- SnV<sub>2</sub>I<sub>6</sub> (P-3m1): hybrid DFT (HSE06) theoretical band gap 2.8 eV
- AgC4N3 (Ima2): hybrid DFT (HSE06) theoretical band gap 4.7 eV
- In<sub>2</sub>Ti<sub>8</sub>N<sub>7</sub> (P-6m2): DFT (LDA) theoretical band gap 0.0 eV
- Li4BaCa2Si2N6 (C2/m): DD-r2SCANH with spin-orbit coupling theoretical band gap 3.9 eV
- GaHfSe<sub>3</sub> (C2/m): hybrid DFT (HSE06) theoretical band gap 1.1 eV
- SrAgAsO<sub>4</sub> (Cmcm): hybrid DFT (HSE06) theoretical band gap 3.1 eV
- MgGeV<sub>2</sub>O<sub>8</sub> (C2/m): hybrid DFT (HSE06) theoretical band gap 4.7 eV
- K<sub>2</sub>Os<sub>2</sub>O<sub>9</sub> (C2/c): hybrid DFT (HSE06) theoretical band gap 2.9 eV
- HfZrO<sub>4</sub> (P2<sub>1</sub>/c): hybrid DFT (HSE06) theoretical band gap 5.5 eV
- Hf<sub>10</sub>Pt<sub>3</sub>B<sub>17</sub> (Amm2): DFT (r2SCAN) theoretical band gap 0.0 eV
- Li<sub>2</sub>MgZnAs<sub>2</sub> (I-42d): G0W0 with spin-orbit coupling theoretical band gap 2.1 eV
- HfW<sub>3</sub>Cl<sub>10</sub> (C2/m): hybrid DFT (HSE06) theoretical band gap 4.0 eV